Simulation summary

isolated neutral Ne–P diatomic system, lowest state identified, negative values mean the phosphorus end is negative | scalar-relativistic r²SCAN | dipole moment at R = 0.35 Å 1.45 D | dipole moment at R = 0.4 Å 1.52 D | dipole moment at R = 0.45 Å 1.55 D | dipole moment at R = 0.5 Å 1.24 D | dipole moment at R = 0.6 Å -2.74 D | dipole moment at R = 0.7 Å -4.02 D
Mg-doped m-HfO2 (P21/c), 3.12 cat% Mg, with 1.56% compensating O vacancies, Hf31MgO63 SQS supercell, one configuration, matched to the polar phase's (001) plane at +2% biaxial strain, own lowest-energy orientation | r²SCAN+rVV10 | mean qB(Mg) 1.77 e | mean qB(Hf) 2.72 e | mean qB(O) -1.37 e